Compound; Symmetry; Method; Mean distance from P to its 2 nearest neighbours [Å]; Mean distance from As to its 2 nearest neighbours [Å]
As3 Ba3 In2 P1; No. 5; DFT (r2SCAN); 2.594; 2.703